r2SCAN+rVV10 predicts that a 2D form of monoclinic Zr2TiTe6 (space group C2/m) (2 layers) has a cleavage energy of 0.4 J m⁻².
DFT (PBEsol) gives a slab model of the (11-20) surface of La4N2O (about 9 Å thick (on the ordered crystal's own axes), with Gd for the outermost La) an average nearest-neighbor distance of 2.326 Å, a thickness between the outermost atoms of 7.261 Å and a shortest interatomic distance between a substituted site and the remainder of the film of 2.171 Å.
DFT (r2SCAN) gives the monoclinic RhCo (001) surface (space group C2/m) (12.9 Å film) (remark: doubtful: it includes the strain energy of another functional's geometry) a surface energy of 2.2 J m⁻².
BEEF-vdW gives a neutral V_Mo center in cubic HfMoCr4 (space group F-43m) (24-atom cell) a DOS within ~0.4 eV of E_F of 1.018 states/eV per atom.
DFT (PBEsol) gives the monoclinic Co3Ni8 (100) surface (space group C2/m) (3.8 Å film) an average nearest-neighbor distance of 2.352 Å, a slab thickness between the outermost nuclei of 3.120 Å and a minimum nearest-neighbour distance of 2.349 Å.
r2SCAN+SOC predicts that a neutral V_As center in trigonal Zr4Sb2AsP (space group P-3m1) (32-atom cell, from the pure elements) (remark: doubtful: it includes the strain energy of another functional's geometry) has a formation enthalpy of 4.6 eV.
hybrid DFT (HSE06) gives a P_Te center in orthorhombic Zn4S3Te (space group Amm2) (1 in 4) a calculated largest energy gap near the Fermi level of 1.532 eV and a calculated gap between the highest occupied and lowest unoccupied levels of 0.000 eV.
r2SCAN+SOC gives a neutral V_C center (next to 3 C) in monoclinic GeSiC3 (space group Cm) (50-atom cell, from the pure elements) (remark: doubtful: it includes the strain energy of another functional's geometry) a formation enthalpy of 2.0 eV.
DFT (r2SCAN) gives Cu2Cr3SbS8 (space group R-3m) a DOS within ~0.4 eV of E_F of 0.257 states/eV per atom, a spin polarization ratio near the Fermi energy of 27.83 % and a max. atomic spin moment m_s of 2.863 μ_B.
DFT (PBEsol) predicts that a Mo_Ti center (site 1 of 2) in rhombohedral HfTi2Cr2N5 (space group R3m) (1 in 8) has a unit cell dimension a of 3.025 Å, a length of lattice vector c of 35.75 Å, an avg. dopant–NN distance (6 neighbors) of 2.171 Å and a relative change in volume per atom of 0.232 %.
PET-OMAD-S (machine-learned potential) predicts that SrLa2Cu6 (space group P6/mmm) (remark: doubtful: it relaxed to a cell whose proportions differ from the given one's by over 8%) has a B_0 of 60 GPa.
DFT (PBEsol) gives a (100) film of Rb2CdF2Cl2 (about 9 Å thick (on the ordered crystal's own axes), with Cu for the outermost Cd) (remark: doubtful) a max. atomic spin moment m_s of 0.593 μ_B.
DFT (PBEsol) gives BeCd2Te3 (space group Cmc21) a ΔE_f of -0.4 eV per atom.
MACE-MPA-0+D3(BJ) (machine-learned potential) gives a neutral Zr-on-Hf antisite (site 4 of 4) in Hf4ZrSSe9 (space group P3m1) (45-atom cell, from the pure elements) a formation enthalpy of 0.1 eV.
rVV10 predicts that a 2D form of orthorhombic InGaSe2 (space group Pmm2) (1 layer) has a calculated electronic band gap of 1.3 eV.
hybrid DFT (HSE06) predicts that Sn substituting for Si in Zn2SiO4-V (space group Imma) (1 in 4) has a calculated largest energy gap near the Fermi level of 3.324 eV and a calculated gap between the highest occupied and lowest unoccupied levels of 3.324 eV. In the lab, undoped Zn2SiO4 (willemite, R-3) shows a band gap of 5.4 eV.
hybrid DFT (HSE06) gives the orthorhombic Ni8Sn2Sb (001) surface (space group Immm) (16.4 Å film) a WF of 4.5 eV.
hybrid DFT (HSE06) predicts that a slab model of the (100) surface of Au2Cu8Si (about 13 Å thick (on the ordered crystal's own axes)) has a DOS within ~0.2 eV of E_F of 0.236 states/eV per atom.
v2-sregTM predicts that the cubic CoSeS (001) surface (space group P213) (5.6 Å film) has a CBM depth below vacuum of 4.6 eV.
DFT (LDA) gives a W_Sc center in Heusler ScPd2Sn (space group Fm-3m) (1 in 8) (remark: doubtful: it includes the strain energy of another functional's geometry) a substitution energy of 4.0 eV.
hybrid DFT (HSE06) predicts that a Mn_Si center (next to 2 Si and 6 Zr) in C49 zirconium disilicide (1 in 36) has a DOS within ~0.4 eV of E_F of 0.180 states/eV per atom, a spin polarization ratio near the Fermi energy of -0.30 %, a net spin magnetic moment per cell of 4.647 μ_B and a max. atomic spin moment m_s of 4.178 μ_B.
hybrid DFT (HSE06) predicts that a neutral V_B center in tetragonal BaRu2BP (space group I4mm) (25-atom cell) has a DOS within ~0.4 eV of E_F of 0.301 states/eV per atom.
DFT (r2SCAN) gives a neutral V_Ta center in orthorhombic TaRuPtPd (space group Pmmm) (32-atom cell) an average outward breathing displacement of the defect's nearest neighbours of -0.011 Å and a maximum displacement of a host atom from its unrelaxed position of 0.045 Å.
DFT (PBEsol) predicts that the tetragonal MnFe2PdNi2 (110) surface (space group P4/mmm) (7.4 Å film) has a WF of 4.6 eV.
SevenNet-0 (machine-learned potential) gives a neutral O_i center in trigonal Ge3Si7C2 (space group P3m1) (36-atom cell, from the pure elements) (remark: doubtful: the cells may differ in a second way, such as a distortion that only some of them made, so their differences needn't come from the stated change) a formation enthalpy of -2.1 eV.
DFT (PBEsol) predicts that orthorhombic BaCu2PdO4 (space group Ama2) (remark: doubtful: the cell and its end members may not have kept one structure) has a ΔE_mix vs. Pm-3n BaCu3O4 and Pm-3n BaPd3O4 of -13.15 meV per atom.
HSE06+D3(BJ) predicts that monoclinic Ta2CrS6 (space group C2/m) has a calculated electronic band gap of 0.0 eV.
DFT (LDA) predicts that Ti2NbMoC4 (space group R-3m) (remark: doubtful: it includes the strain energy of another functional's geometry) has a ΔE_f of -0.7 eV per atom.
HISS predicts that the orthorhombic WMoGeSi3 (010) surface (space group Cmcm) (11.9 Å film) has a calculated electronic band gap of 0.0 eV.
DFT (PBEsol) predicts that a neutral Mn_Br center in rhombohedral K4MnBr6 (space group R-3c) (44-atom cell) has a net spin magnetic moment per cell of 24 μ_B and a max. atomic spin moment m_s of 4.451 μ_B.
DFT (r2SCAN) gives tetragonal Mn2FeB2 (space group P4/mbm) a DOS within ~0.4 eV of E_F of 0.488 states/eV per atom, a spin polarization ratio near the Fermi energy of 28.68 % and a max. atomic spin moment m_s of 2.237 μ_B.
DFT (r2SCAN) gives the (010) surface of Ni2AuAgSn4 (space group C2/m) (8.2 Å film) a DOS within ~0.2 eV of E_F of 0.626 states/eV per atom.